Computed values

Formula, Space group, System, Functional, Result
tetragonal TiTaWAg, "P4mm, no. 99", using the TiTaWRu cell parameters, AM05, density of states within about 0.2 eV of the Fermi level 0.928 states/eV per atom; mean Fermi velocity 3.518 10⁵ m/s
rhombohedral SrCu2Al, "R-3m, no. 166", -, PBEsol, density of states within about 0.2 eV of the Fermi level 0.474 states/eV per atom; mean Fermi velocity 6.386 10⁵ m/s; shear modulus (Hill average) 29.86 GPa; Young's modulus (Hill average) 76.52 GPa; elastic constant C11 147.8 GPa; elastic constant C12 48.90 GPa
orthorhombic Y2HfNiCu2Al3, "Amm2, no. 38", -, vdW-DF3-opt2, density of states within about 0.2 eV of the Fermi level 0.755 states/eV per atom
In2SbAlAs4, R3m, -, LDA, density of states within about 0.2 eV of the Fermi level 0.146 states/eV per atom
tetragonal Ge3Si2C, "I-4m2, no. 119", +1% equibiaxial strain in (001), LDA, density of states within about 0.2 eV of the Fermi level 0.039 states/eV per atom
VAl, Cmmm, -, r2SCAN, density of states within about 0.2 eV of the Fermi level 0.576 states/eV per atom; mean Fermi velocity 3.980 10⁵ m/s; shear modulus (Hill average) 78.13 GPa; Young's modulus (Hill average) 200.7 GPa; Poisson's ratio (Hill average) 0.284; longitudinal speed of sound in a polycrystal 7.498 km/s
Hf4PtCu, P4/mmm, -, r2SCAN, density of states within about 0.2 eV of the Fermi level 0.576 states/eV per atom
orthorhombic Sn2GeSi, "Pmm2, no. 25", -, mBEEF, density of states within about 0.2 eV of the Fermi level 0.026 states/eV per atom
orthorhombic TaMoAu2, "Cmmm, no. 65", -, MS-B86bl, density of states within about 0.2 eV of the Fermi level 0.859 states/eV per atom; mean Fermi velocity 4.193 10⁵ m/s
hexagonal AgNb2B6, "P6/mmm, no. 191", -, PBEsol, density of states within about 0.2 eV of the Fermi level 0.330 states/eV per atom; shear modulus (Hill average) 142.4 GPa; Young's modulus (Hill average) 360.8 GPa; elastic constant C11 511.7 GPa; elastic constant C12 145.8 GPa; elastic constant C13 153.6 GPa
tetragonal LaScSi, "P4/nmm, no. 129", -, HSE06, density of states within about 0.2 eV of the Fermi level 1.026 states/eV per atom
tetragonal SnPb2CGe2, "I-4m2, no. 119", shear strain of +5.4% between the [001] and [110] directions, PBEsol+D3(BJ), density of states within about 0.2 eV of the Fermi level 0.279 states/eV per atom
orthorhombic Hf2Pb, "Cmcm, no. 63", -, SG4, density of states within about 0.2 eV of the Fermi level 0.798 states/eV per atom
cubic AuNiIn, "F-43m, no. 216", -, PBEsol, density of states within about 0.2 eV of the Fermi level 0.662 states/eV per atom; mean Fermi velocity 6.363 10⁵ m/s; elastic constant C11 103.0 GPa; elastic constant C12 117.8 GPa; elastic constant C44 -12.83 GPa
orthorhombic BaPt2P4, "Immm, no. 71", -, r2SCAN, density of states within about 0.2 eV of the Fermi level 0.207 states/eV per atom
cubic MgZr3As, "Pm-3m, no. 221", -, MS-PBEl, density of states within about 0.2 eV of the Fermi level 0.725 states/eV per atom
tetragonal Mo2Ni, "I4/mcm, no. 140", using the Ta2Ni cell parameters, rVV10, density of states within about 0.2 eV of the Fermi level 1.242 states/eV per atom
orthorhombic VNi2, "Immm, no. 71", using the MoNi2 cell parameters, PBEsol, "density of states within about 0.2 eV of the Fermi level 0.963 states/eV per atom; mean Fermi velocity 3.165 10⁵ m/s; Drude plasma energy (mean over directions) 5.034 eV; resistivity times mean free path, ρλ (mean over directions) 6.838 10⁻¹⁶ Ω m²"
cubic Zr6PtIn, "Pm-3, no. 200", -, LDA, density of states within about 0.2 eV of the Fermi level 1.109 states/eV per atom
orthorhombic AuInSn, "Ima2, no. 46", -, PBEsol, density of states within about 0.2 eV of the Fermi level 0.422 states/eV per atom
orthorhombic HfZrTi2N4, "Pmm2, no. 25", -, HSE12+SOC, density of states within about 0.2 eV of the Fermi level 0.188 states/eV per atom
tetragonal Ca2InGaP2, "P4mm, no. 99", under 3 GPa, HISS, density of states within about 0.2 eV of the Fermi level 0.159 states/eV per atom
tetragonal NiCuSn4, "P4/mmm, no. 123", shear strain of +3.6% between the [110] and [001] directions, LDA, density of states within about 0.2 eV of the Fermi level 0.360 states/eV per atom; shear stress 0.895 GPa
D022 VPd3, "I4/mmm, no. 139", shear strain of +4.5% between the [100] and [001] directions, WC, density of states within about 0.2 eV of the Fermi level 0.847 states/eV per atom; mean Fermi velocity 2.846 10⁵ m/s; spin polarisation near the Fermi level 29.86 %; largest spin moment on one atom 0.495 μB